DFT results

At the r²SCAN level, O_i point defect near the interface of a-HfO2 on a-In3GaZn2O8 (a-HfO2 side, 5.1 Å from interface 1, nearest neighbors 3 Hf and 1 O (q = +2), 3 Hf (q = -2)) (remark: one site in one model; the glass itself may hold the carrier; includes a wider rearrangement of the stack; the defect moves or rebonds away from this site; the same calculation in HSE06 missed its lab check) shows a (0/-2) charge transition level above the a-In3GaZn2O8 VBM of 0.22 eV.